{"formula": "C vacancy near the SiO2 interface on both polar faces of 4H-SiC (model 3)", "case": "4H-SiC(0001)/SiO2, Si face, interface 1, 1.2 Å inside the SiC, site coordination 4 Si", "xc": "HSE06", "remark": "one site in one model; a metastable level; the defect moves or rebonds away from this site; this method missed its lab check", "ε_vert(+2 → +1) − E_VBM of 4H-SiC [eV]": 2.26, "energy gained by relaxing the defect in charge state +1 from the geometry of charge state +2 [eV]": 0.75, "ε_vert(+1 → +2) − E_VBM of 4H-SiC [eV]": 0.56, "energy gained by relaxing the defect in charge state +2 from the geometry of charge state +1 [eV]": 0.95, "mass-weighted atomic displacement on charge capture or emission, ΔQ (+2/+1) [amu^½ Å]": 2.2}